* exchange reaction TiH3Br(g) + BH3(g) → TiH4(g) + BH2Br(g): collision-limit rate theory on ωB97M-V//ωB97X-D3(BJ) (remark: not checked against measurements; no saddle was found, and the real rate may be far lower; the pair may be trapped as a complex) log10 of an upper limit on the rate constant (cm³ molecule⁻¹ s⁻¹) at 100 °C in the high-pressure limit -26.0, log10 of an upper limit on the rate constant (cm³ molecule⁻¹ s⁻¹) at 200 °C in the high-pressure limit -22.5, log10 of an upper limit on the rate constant (cm³ molecule⁻¹ s⁻¹) at 300 °C in the high-pressure limit -20.1, log10 of an upper limit on the rate constant (cm³ molecule⁻¹ s⁻¹) at 400 °C in the high-pressure limit -18.5
* the gas-phase protolysis ScBr3 + HN(CH3)2 → Sc(N(CH3)2)Br2 + HBr: collision-limit rate theory on PBE0-D3(BJ)//ωB97X-D3(BJ) (remark: the same calculation in ωB97M-V missed its lab check on rates; no saddle was found, and the real rate may be far lower; the pair may be trapped as a complex) log10 of an upper limit on the rate constant (cm³ molecule⁻¹ s⁻¹) at 100 °C in the high-pressure limit -21.1, log10 of an upper limit on the rate constant (cm³ molecule⁻¹ s⁻¹) at 200 °C in the high-pressure limit -18.7, log10 of an upper limit on the rate constant (cm³ molecule⁻¹ s⁻¹) at 300 °C in the high-pressure limit -17.2, log10 of an upper limit on the rate constant (cm³ molecule⁻¹ s⁻¹) at 400 °C in the high-pressure limit -16.1
* exchange reaction YCl3(g) + Al(C2H5)3(g) → Y(C2H5)Cl2(g) + Al(C2H5)2Cl(g): collision-limit rate theory on PW6B95-D3(BJ)//ωB97X-D3(BJ) (remark: not checked against measurements; no saddle was found, and the real rate may be far lower; the pair may be trapped as a complex) log10 of an upper limit on the rate constant (cm³ molecule⁻¹ s⁻¹) at 100 °C in the high-pressure limit -15.3, log10 of an upper limit on the rate constant (cm³ molecule⁻¹ s⁻¹) at 200 °C in the high-pressure limit -13.9, log10 of an upper limit on the rate constant (cm³ molecule⁻¹ s⁻¹) at 300 °C in the high-pressure limit -12.9, log10 of an upper limit on the rate constant (cm³ molecule⁻¹ s⁻¹) at 400 °C in the high-pressure limit -12.2
* protonolysis reaction Zr(NH2)3Cl(g) + NH3(g) → Zr(NH2)4(g) + HCl(g): collision-limit rate theory on r²SCAN-D4//ωB97X-D3(BJ) (remark: the same calculation in ωB97M-V missed its lab check on rates; no saddle was found, and the real rate may be far lower) log10 of an upper limit on the rate constant (cm³ molecule⁻¹ s⁻¹) at 100 °C in the high-pressure limit -25.5, log10 of an upper limit on the rate constant (cm³ molecule⁻¹ s⁻¹) at 200 °C in the high-pressure limit -22.0, log10 of an upper limit on the rate constant (cm³ molecule⁻¹ s⁻¹) at 300 °C in the high-pressure limit -19.7, log10 of an upper limit on the rate constant (cm³ molecule⁻¹ s⁻¹) at 400 °C in the high-pressure limit -18.0
* exchange reaction ScHBr2(g) + AlH3(g) → ScH2Br(g) + AlH2Br(g): collision-limit rate theory on PBE0-D3(BJ)//ωB97X-D3(BJ) (remark: not checked against measurements; no saddle was found, and the real rate may be far lower; the pair may be trapped as a complex) log10 of an upper limit on the rate constant (cm³ molecule⁻¹ s⁻¹) at 100 °C in the high-pressure limit -18.3, log10 of an upper limit on the rate constant (cm³ molecule⁻¹ s⁻¹) at 200 °C in the high-pressure limit -16.2, log10 of an upper limit on the rate constant (cm³ molecule⁻¹ s⁻¹) at 300 °C in the high-pressure limit -14.8, log10 of an upper limit on the rate constant (cm³ molecule⁻¹ s⁻¹) at 400 °C in the high-pressure limit -13.8
* exchange reaction ZrF4(g) + GeH4(g) → ZrHF3(g) + GeH3F(g): collision-limit rate theory on CCSD(T)//ωB97X-D3(BJ) (remark: not checked against measurements; no saddle was found, and the real rate may be far lower) log10 of an upper limit on the rate constant (cm³ molecule⁻¹ s⁻¹) at 100 °C in the high-pressure limit -32.1, log10 of an upper limit on the rate constant (cm³ molecule⁻¹ s⁻¹) at 200 °C in the high-pressure limit -27.0, log10 of an upper limit on the rate constant (cm³ molecule⁻¹ s⁻¹) at 300 °C in the high-pressure limit -23.7, log10 of an upper limit on the rate constant (cm³ molecule⁻¹ s⁻¹) at 400 °C in the high-pressure limit -21.3
* gas-phase protonolysis Ir(Me-amd)(CO)2 + HI → IrI(CO)2 + HMe-amd, HMe-amd: N,N'-dimethylacetamidine, Me-amd: N,N'-dimethylacetamidinate: collision-limit rate theory on PW6B95-D3(BJ)//ωB97X-D3(BJ) (remark: the same calculation in ωB97M-V missed its lab check on rates; no saddle was found, and the real rate may be far lower; the pair may be trapped as a complex; a second search found a slower path, over a saddle) log10 of an upper limit on the rate constant (cm³ molecule⁻¹ s⁻¹) at 100 °C in the high-pressure limit -12.8, log10 of an upper limit on the rate constant (cm³ molecule⁻¹ s⁻¹) at 200 °C in the high-pressure limit -11.4, log10 of an upper limit on the rate constant (cm³ molecule⁻¹ s⁻¹) at 300 °C in the high-pressure limit -10.5, log10 of an upper limit on the rate constant (cm³ molecule⁻¹ s⁻¹) at 400 °C in the high-pressure limit -10.0
* the gas-phase ligand exchange Hf(CH3O)2(CH3)2 + Al(CH3)3 → Hf(CH3O)(CH3)3 + Al(CH3O)(CH3)2: collision-limit rate theory on CCSD(T)//ωB97X-D3(BJ) (remark: not checked against measurements; no saddle was found, and the real rate may be far lower; the pair may be trapped as a complex) log10 of an upper limit on the rate constant (cm³ molecule⁻¹ s⁻¹) at 100 °C in the high-pressure limit -16.4, log10 of an upper limit on the rate constant (cm³ molecule⁻¹ s⁻¹) at 200 °C in the high-pressure limit -14.8, log10 of an upper limit on the rate constant (cm³ molecule⁻¹ s⁻¹) at 300 °C in the high-pressure limit -13.7, log10 of an upper limit on the rate constant (cm³ molecule⁻¹ s⁻¹) at 400 °C in the high-pressure limit -13.0